Formula, Space group, Case, Method, Remark, E_f [eV]
K3Ta2NbO9 (potassium tantalum niobium oxide), "P4/mmm, No. 123", "neutral fluorine interstitial defect (F_i), 30-atom supercell, referenced to the pure elements", SevenNet-0 (machine-learned potential), -, 0.5
ordered Ga0.5Al0.5As, "P1, No. 1", "neutral arsenic-on-gallium antisite defect (AsGa) (site 3 of 3), 24-atom supercell, referenced to the pure elements", PBEsol+D3(BJ), doubtful: it includes the strain energy of another functional's geometry, 2.0
Heusler Co2FeGe, -, "neutral cobalt-on-germanium antisite defect (CoGe), 32-atom supercell, referenced to the pure elements", PET-OMat-S (machine-learned potential), -, 0.7
ordered Ga0.625Al0.375Se, "P3m1, No. 156", "neutral aluminum vacancy (VAl) (site 1 of 3), 48-atom supercell, referenced to the pure elements", r²SCAN+D3(BJ)-ATM, doubtful: it includes the strain energy of another functional's geometry, 2.7
rock salt NZr, "Fm-3m, No. 225", "neutral hydrogen interstitial defect (H_i), 54-atom supercell, Zr-rich conditions", PET-OMat-S (machine-learned potential), -, 1.3
HfTiN (hafnium titanium nitride), "Pmn2_1, No. 31", "neutral titanium vacancy (VTi), 24-atom supercell, referenced to the pure elements", DFT-r2SCAN, doubtful: it includes the strain energy of another functional's geometry, 3.8
ordered Si0.5Ge2.5N4, "Pm, No. 6", "neutral germanium vacancy (VGe) (site 1 of 5), 28-atom supercell, referenced to the pure elements", rSCAN, doubtful: it includes the strain energy of another functional's geometry, 9.3
ordered Si0.5Ge0.25Sn0.25, "Pmm2, No. 25", "neutral germanium self-interstitial (Ge_i), 32-atom supercell, referenced to the pure elements", DFT-PBEsol, -, 2.6
Pt3PdSi4, Pm, "neutral Pd vacancy, 32-atom cell, from the pure elements", SevenNet-0 (machine-learned potential), -, 1.4
ordered Al0.25In0.75N, "P-43m, No. 215", "neutral aluminum-on-indium antisite defect (AlIn), 32-atom supercell, referenced to the pure elements", DFT-PBEsol, -, -2.6
InGaPAs, R3m, "neutral P vacancy, 28-atom cell, from the pure elements", DFT-PBE, -, 2.4
ZrS2 (zirconium sulfide), "P-3m1, No. 164", "neutral sulfur-on-zirconium antisite defect (SZr), S-rich chemical potentials, 27 atoms per supercell, biaxial ε_∥ = -4.5% in (0001)", DFT (LDA), doubtful: it includes the strain energy of another functional's geometry, 1.0